Simulation summary

LAK on r2SCAN geometries predicts that GaAlAs2 (P-4m2) with Cd on 6.25% of the Al sites (6.8×10²⁰ cm⁻³) (ordered alloy, periodic array of neutral dopants, at the undoped r2SCAN lattice, no spin-orbit coupling) (remark: not checked against measurements) has a band velocity relative to the undoped band's (corrected for the array's band folding, at the Fermi surface) of 0.93, a spectral weight kept by the unfolded band (at the Fermi surface) of 78 %, a share of the band on Cd (at the Fermi surface) of 5.3 % and a share of the band on the replaced atom before doping (at the Fermi surface) of 0.5 %.

TASK on r2SCAN geometries gives GaN:Sb (P63mc, [Sb] = 2.7×10²¹ cm⁻³, 6.25% of N sites) (periodic charge-neutral doping, pristine r2SCAN lattice constants, SOC not included) (remark: not checked against measurements) a band velocity relative to the undoped band's (corrected for the array's band folding, conduction band, at the level that one electron per dopant would reach) of 0.93, a spectral weight kept by the unfolded band (conduction band, at the level that one electron per dopant would reach) of 51 %, a share of the band on Sb (conduction band, at the level that one electron per dopant would reach) of 0.6 % and a share of the band on the replaced atom before doping (conduction band, at the level that one electron per dopant would reach) of 4.0 %.

r²SCAN gives Mo_Ge-doped rutile-type GeO2 (P42/mnm) at 4.17% Ge-site occupancy (1.5×10^21 cm^-3) (periodic charge-neutral doping, pristine r2SCAN lattice constants, SOC not included) (remark: not checked against measurements) a band velocity relative to the undoped band's (corrected for the array's band folding, conduction band, at the level that one electron per dopant would reach) of 0.93, a spectral weight kept by the unfolded band (conduction band, at the level that one electron per dopant would reach) of 91 %, a share of the band on Mo (conduction band, at the level that one electron per dopant would reach) of 2.9 % and a share of the band on the replaced atom before doping (conduction band, at the level that one electron per dopant would reach) of 2.3 %.

LAK on r2SCAN geometries predicts that InGaZnO4 (R3m) containing 1.4×10²¹ cm⁻³ of Re_In defects (11.1% of In sites) (crystalline, Ga and Zn in distinct layers, ordered neutral dopants, lattice constants fixed at pristine r2SCAN values, SOC neglected) (remark: not checked against measurements) has a band velocity relative to the undoped band's (corrected for the array's band folding, at the Fermi surface) of 0.94, a spectral weight kept by the unfolded band (at the Fermi surface) of 94 %, a share of the band on Re (at the Fermi surface) of 3.9 % and a share of the band on the replaced atom before doping (at the Fermi surface) of 2.9 %.

LAK on r2SCAN geometries gives heavily nitrogen-doped 4H-SiC (P6_3mc) with 0.781% silicon-site substitution (3.8×10²⁰ cm⁻³) (neutral dopants periodically arranged on quasi-cubic sites (4 C neighbors, Cs symmetry), undoped lattice constants from r2SCAN, SOC omitted) (remark: not checked against measurements; another form is close in energy, and other methods may prefer it) a band velocity relative to the undoped band's (corrected for the array's band folding, conduction band, at the level that one electron per dopant would reach) of 0.93, a spectral weight kept by the unfolded band (conduction band, at the level that one electron per dopant would reach) of 83 %, a share of the band on N (conduction band, at the level that one electron per dopant would reach) of 2.9 % and a share of the band on the replaced atom before doping (conduction band, at the level that one electron per dopant would reach) of 0.5 %.

TASK on r2SCAN geometries predicts that heavily doped Si (Fd-3m) with Be substituting for 1.56% of the host atoms (7.7×10²⁰ cm⁻³) (periodic charge-neutral doping, pristine r2SCAN lattice constants, SOC not included) (remark: not checked against measurements) has a band velocity relative to the undoped band's (corrected for the array's band folding, at the Fermi surface) of 0.96, a spectral weight kept by the unfolded band (at the Fermi surface) of 72 %, a share of the band on Be (at the Fermi surface) of 7.4 % and a share of the band on the replaced atom before doping (at the Fermi surface) of 1.6 %.

r²SCAN gives F-43m InSb containing 2.3×10²⁰ cm⁻³ of C_In defects (1.56% of In sites) (periodic dopant array, charge state q = 0, cell fixed to the undoped r2SCAN+rVV10 lattice, no SOC) (remark: not checked against measurements) a band velocity relative to the undoped band's (corrected for the array's band folding, conduction band, at the level that one electron per dopant would reach) of 0.84, a spectral weight kept by the unfolded band (conduction band, at the level that one electron per dopant would reach) of 87 %, a share of the band on C (conduction band, at the level that one electron per dopant would reach) of 1.7 % and a share of the band on the replaced atom before doping (conduction band, at the level that one electron per dopant would reach) of 0.8 %.

LAK on r2SCAN geometries predicts that GaAs (F-43m) with Hg on 6.25% of the Ga sites (1.4×10²¹ cm⁻³) (periodic array of neutral dopants, at the undoped r2SCAN lattice, no spin-orbit coupling) (remark: not checked against measurements; the mass is rough, as the band is strongly mixed) has a band velocity relative to the undoped band's (corrected for the array's band folding, at the Fermi surface) of 0.96.

LAK on r2SCAN geometries gives wz-CdS (P6_3mc) with 2.78% I substitution on the S sublattice, 5.5×10²⁰ cm⁻³ (periodic dopant array, charge state q = 0, cell fixed to the undoped r2SCAN+rVV10 lattice, no SOC) (remark: not checked against measurements) a band velocity relative to the undoped band's (corrected for the array's band folding, at the Fermi surface) of 0.99, a spectral weight kept by the unfolded band (at the Fermi surface) of 98 %, a share of the band on I (at the Fermi surface) of 1.1 % and a share of the band on the replaced atom before doping (at the Fermi surface) of 1.4 %.

HSE06 on r2SCAN geometries predicts that GaN (P63mc) with Zr on 2.78% of the Ga sites (1.2×10²¹ cm⁻³) (periodic array of neutral dopants, at the undoped r2SCAN lattice, no spin-orbit coupling) (remark: not checked against measurements) has a band velocity relative to the undoped band's (corrected for the array's band folding, at the Fermi surface) of 0.99, a spectral weight kept by the unfolded band (at the Fermi surface) of 95 %, a share of the band on Zr (at the Fermi surface) of 2.0 % and a share of the band on the replaced atom before doping (at the Fermi surface) of 1.0 %.

r2SCAN on r2SCAN+rVV10 geometries predicts that hexagonal 2H-MoS2 (P63/mmc) with Mo sites 4.17% occupied by Re (7.7×10²⁰ dopants/cm³) (layered bulk, neutral dopants in a periodic supercell, undoped r2SCAN+rVV10 lattice parameters, without SOC) (remark: not checked against measurements) has a band velocity relative to the undoped band's (corrected for the array's band folding, at the Fermi surface) of 1.01, a spectral weight kept by the unfolded band (at the Fermi surface) of 89 %, a share of the band on Re (at the Fermi surface) of 3.1 % and a share of the band on the replaced atom before doping (at the Fermi surface) of 2.9 %.

r²SCAN gives In2O3 (Ia-3) with P on 6.25% of the In sites (1.9×10²¹ cm⁻³) (periodic array of neutral dopants, site beside 6 O, at the undoped r2SCAN lattice, site symmetry 2, no spin-orbit coupling) (remark: not checked against measurements; the host is distorted throughout the cell) a band velocity relative to the undoped band's (corrected for the array's band folding, at the Fermi surface) of 0.97, a spectral weight kept by the unfolded band (at the Fermi surface) of 73 %, a share of the band on P (at the Fermi surface) of 0.8 % and a share of the band on the replaced atom before doping (at the Fermi surface) of 3.3 %.